Formula	Case	Functional	Remark	Result
F-terminated TiN(111) (a full F monolayer on the sites of the next N layer)	reaction F* + Hf(NEtMe)4 → NEtMe* + HfF(NEtMe)3 (Hf(NEtMe)4 = tetrakis(ethylmethylamido)hafnium), 0.93 nm² cell	optB88-vdW//r2SCAN+rVV10	r2SCAN+rVV10 missed its lab check on barriers; a higher saddle may lie on the way; a structure isn't fully relaxed; crowded by its periodic images	activation energy E_a referenced to the adsorbed state 2.04 eV; ΔE‡ relative to the separated reactants 0.75 eV
unpassivated a-HfO₂ slab without adsorbates	reaction Mo(CO)6 → MoC6O6* (in which its C bonds to the surface's O), 1.19 nm² cell	ωB97M-V//r2SCAN+rVV10	r2SCAN+rVV10 missed its lab check on barriers; one patch of a glass that a learned potential made	activation energy E_a referenced to the adsorbed state 0.63 eV; ΔE‡ relative to the separated reactants -0.59 eV
Cu (111), bare	reaction C2H5S2* → C2H4S + SH* at a full inhibitor layer of 1,2-ethanedithiol (bound by ethanedithiol → C2H5S2* + ½ H2; 6.1 per nm²), 1.48 nm² cell	RPBE//r2SCAN+rVV10	r2SCAN+rVV10 missed its lab check on layers' densities and losses; its electronic state is in doubt	activation energy (E_act) 2.04 eV
amorphous SiO₂ dried to 1.4 free OH per nm², with strained Si atoms exposed	reaction O-H* + Hf(MeCp)2Me(OMe) → O-Hf(MeCp)2Me* + MeOH (Hf(MeCp)2Me(OMe) = methoxo(methyl)bis(methylcyclopentadienyl)hafnium), 1.45 nm² cell	ωB97M-V//r2SCAN+rVV10	r2SCAN+rVV10 missed its lab check on barriers; one patch of a glass that a learned potential made; the slab has a lower form	activation energy E_a referenced to the adsorbed state 1.70 eV; ΔE‡ relative to the separated reactants -0.70 eV
hydrogen-passivated Si₀.₅Ge₀.₅(100)-(2×1) surface with a single H on every dimer atom	reaction Si-H* + MoF6 → Si-MoF5* + HF, 1.22 nm² cell	r2SCAN+rVV10	this method missed its lab check on barriers; a higher saddle may lie on the way; a structure isn't fully relaxed; an electron probably moves on adsorption; one random arrangement of the alloy	activation energy E_a referenced to the adsorbed state 1.11 eV
silicon (100)-(2×1) surface in which every dimer carries one NH₂ group and one hydrogen atom (NH₂ always on the same side of the row)	reaction N-H* + MoO2Cl2 → N-MoO2Cl* + HCl, 1.18 nm² cell	r2SCAN+rVV10	this method missed its lab check on barriers	activation energy E_a referenced to the adsorbed state 0.54 eV; ΔE‡ relative to the separated reactants -0.68 eV